Crystal	Space group	System	Theory	Remark	Result
Hf3ZrCN3	I4mm	-	LDA	doubtful: it includes the strain energy of another functional's geometry	formation energy per atom -1.91 eV per atom
Cd2SSe	I212121	-	PET-OMAD-S (machine-learned potential)	-	average volume per atom 26.4 A^3/atom
Co3Al2GeO8	Imm2	uniaxial strain ε = -2.25% along [100]	PBEsol	-	average volume per atom 9.5 A^3/atom
Sc3GaAl2N6	Cm	under +2.25% shear between [100] and [001]	MACE-MPA-0 (machine-learned potential)	-	strain energy Es 1.574 meV/atom; stress in shear 1.777 GPa